With HISS, we obtain for a Ca_{Mg} center in In7Mg (space group Fm-3m, no. 225) (on 1 of 4 sublattice sites) (remark: doubtful) a density of electronic states g(E) within roughly 0.4 eV on either side of the Fermi level of 0.457 states/eV per atom. With DFT-PBEsol, we obtain for In2ZnBa4 (space group I4/mmm, no. 139) a density of electronic states g(E) within roughly 0.4 eV on either side of the Fermi level of 0.913 states/eV per atom.